DFT results

| Formula | Case | Theory | Remark | Result |
|---|---|---|---|---|
| amorphous In-Zn oxide (In:Zn = 1:2) | metal atom (of those within 4 Å) whose 1s level changes most at an O vacancy (charge +2) | LAK on r2SCAN geometries | such values missed their lab check, which had only other elements; a learned potential made the glass; some sites aren't minima in HSE06; some sites include a lasting rearrangement of the glass | size of the quadrupole coupling C_Q of ¹¹⁵In (mean over 4 sites where that is In) 249 MHz; size of the quadrupole coupling C_Q of ¹¹⁵In (lowest of 4 sites where that is In) 192 MHz; size of the quadrupole coupling C_Q of ¹¹⁵In (highest of 4 sites where that is In) 346 MHz; scatter (1σ) of the size of the quadrupole coupling C_Q of ¹¹⁵In (over 4 sites where that is In) 67 MHz |
| a-InGaZnO4 cooled at a rate of 270 × 10¹² K/s | metal atom (of those within 4 Å) whose 1s level changes most at interstitial H (charge +1) | HSE06 on r2SCAN geometries | such values missed their lab check, which had only other elements; a learned potential made the glass; some sites include a lasting rearrangement of the glass | size of the quadrupole coupling C_Q of ¹¹⁵In (mean over 8 sites where that is In) 239 MHz; size of the quadrupole coupling C_Q of ¹¹⁵In (lowest of 8 sites where that is In) 93 MHz; size of the quadrupole coupling C_Q of ¹¹⁵In (highest of 8 sites where that is In) 336 MHz; scatter (1σ) of the size of the quadrupole coupling C_Q of ¹¹⁵In (over 8 sites where that is In) 86 MHz; size of the quadrupole coupling C_Q of ¹¹⁵In (mean over the 3 sites where it's bonded to 5 O) 212 MHz; size of the quadrupole coupling C_Q of ¹¹⁵In (mean over the 4 sites where it's bonded to 6 O) 252 MHz |
| In2O3 in the amorphous phase | nearest metal to an H on metal at interstitial H (charge -1) | r²SCAN | such values missed their lab check, which had only other elements; a learned potential made the glass; some sites include a lasting rearrangement of the glass; most sites probably have a lower form | size of the quadrupole coupling C_Q of ¹¹⁵In (mean over 16 sites where that is In) 210 MHz; size of the quadrupole coupling C_Q of ¹¹⁵In (lowest of 16 sites where that is In) 78 MHz; size of the quadrupole coupling C_Q of ¹¹⁵In (highest of 16 sites where that is In) 341 MHz; scatter (1σ) of the size of the quadrupole coupling C_Q of ¹¹⁵In (over 16 sites where that is In) 75 MHz; size of the quadrupole coupling C_Q of ¹¹⁵In (mean over the 4 sites where it's bonded to 4 O and 1 H) 182 MHz; size of the quadrupole coupling C_Q of ¹¹⁵In (mean over the 11 sites where it's bonded to 5 O and 1 H) 219 MHz |
| a-In–Ga–Zn–O with cation ratio In:Ga:Zn = 2:1:1 | nearest metal to an H on metal at an O vacancy holding one H (charge -1; with two electrons trapped on metals) | LAK on r2SCAN geometries | such values missed their lab check, which had only other elements; a learned potential made the glass; most sites may ionize in a larger cell; some sites include a lasting rearrangement of the glass; most sites are probably less stable than at charge +1 | size of the quadrupole coupling C_Q of ¹¹⁵In (mean over 4 sites where that is In) 311 MHz; size of the quadrupole coupling C_Q of ¹¹⁵In (lowest of 4 sites where that is In) 154 MHz; size of the quadrupole coupling C_Q of ¹¹⁵In (highest of 4 sites where that is In) 413 MHz; scatter (1σ) of the size of the quadrupole coupling C_Q of ¹¹⁵In (over 4 sites where that is In) 119 MHz |